Simulation summary

* HfZr2TiO8 (space group P-4m2): PBE enthalpy of formation -3.2 eV per atom
* ordered Ga₀.₆Al₀.₄P₀.₄As₀.₆ (space group R3m): PBE enthalpy of formation -0.4 eV per atom
* TaIrCo₂ (space group P4/mmm): revPBE enthalpy of formation -0.4 eV per atom
* TaRhCo2 (space group P4/mmm): PBEsol enthalpy of formation -0.4 eV per atom